DFT results

r2SCAN run on BaLaPt₂Zn₂ [P-3m1, no. 164] finished: electron occupation of the 5d subshell per platinum atom = 9.3, DOS-weighted average of E − EF over occupied Pt 5d states = -3.13 eV, electron occupation of the 3d subshell per zinc atom = 10, DOS-weighted average of E − EF over occupied Zn 3d states = -7.46 eV
r2SCAN run on Au₅Cs₇H₂ [Immm, no. 71] finished: mean Bader effective charge QB of Cs = 0.71 e, mean Bader effective charge QB of Au = -0.85 e, mean Bader effective charge QB of H = -0.34 e
r2SCAN shifted to the HSE06 gap run on CInNa₂O₇P [P2₁/m, no. 11] finished: threshold energy for direct absorption of 1 per micrometer = 6.23 eV, theoretical optical absorption onset relative to Eg = 1.32 eV, threshold energy for direct absorption of 10 per micrometer = 7.37 eV, absorption coefficient at 589 nm from direct transitions = 0.00 per μm, ideal solar cell efficiency η (thickness L = 0.5 μm, direct absorption) = 0.0 %
r2SCAN run on B₄MnZr [Pbam, no. 55] finished: magnitude of CQ(Mn) = 28.6 MHz, position of the highest-frequency peak in the manganese NQR spectrum = 8.30 MHz
r2SCAN run on AlNb₄Ta₅ [C2/m, no. 12] finished: electron occupation of the 5d subshell per tantalum atom = 4.0, DOS-weighted average of E − EF over occupied Ta 5d states = -1.78 eV, electron occupation of the 4d subshell per niobium atom = 4.3, DOS-weighted average of E − EF over occupied Nb 4d states = -1.72 eV, electron occupation of the 3p subshell per aluminum atom = 2.4, DOS-weighted average of E − EF over occupied Al 3p states = -2.72 eV
r2SCAN+rVV10 run on Au₂GeTe₂ [P2₁/c, no. 14] finished: C46 = 0.2 GPa
r2SCAN+rVV10 run on La4SiSbSe2 [P2/m] finished: C46 = 20.1 GPa
r2SCAN run on Hf2AuGa3 [Cm] (remark: metallic, and in good metals electrons carry most of the heat) finished: Pugh's ductility index (B/G) = 2.68, P-wave velocity VP = 4.08 km s⁻¹, transverse sound velocity = 2.04 km s⁻¹, average elastic wave velocity vm = 2.28 km s⁻¹, θ_Debye = 262 K, amorphous limit of the lattice thermal conductivity = 0.67 W m⁻¹ K⁻¹
r2SCAN+rVV10 run on KTi3Bi5 [P6/mmm] finished: DOS at the Fermi level = 0.50 per eV per atom
r2SCAN run on AlInMgZr [Pmmm, no. 47] finished: worst-axis ρ0λ = 21.1 ×10⁻¹⁶ Ω m²
r2SCAN run on Co2IrPd [P4/mmm] finished: mean Bader effective charge QB of Co = 0.47 e, mean Bader effective charge QB of Ir = -0.55 e, mean Bader effective charge QB of Pd = -0.40 e
r2SCAN run on Ag2F3 [C2/c] finished: C11 = 52.9 GPa, C12 = 46.4 GPa, C13 = 58.5 GPa, C22 = 79.5 GPa, C23 = 67.3 GPa, C33 = 114 GPa
HSE06 run on BrCaS₂Sb [C2/m, no. 12] finished: theoretical smallest direct gap = 2.39 eV, theoretical energy gap including spin-orbit interaction = 2.24 eV, theoretical direct gap Eg,dir with spin-orbit coupling included = 2.34 eV
r2SCAN shifted to the HSE06 gap run on HfLa₂N₂S₂ [I4/mmm, no. 139] finished: theoretical optical absorption onset relative to Eg = 0.08 eV, threshold energy for direct absorption of 10 per micrometer = 3.23 eV, absorption coefficient at 589 nm from direct transitions = 4.3 per μm, ideal solar cell efficiency η (thickness L = 0.5 μm, direct absorption) = 24.2 %
r2SCAN run on CdCu₄Er [F-43m, no. 216] finished: E_f = -0.28 eV atom⁻¹
r2SCAN run on Y2Zn3Si [Pmc21] finished: R at λ = 450 nm = 44 %, R at λ = 550 nm = 54 %, R at λ = 633 nm = 54 %, R at λ = 650 nm = 53 %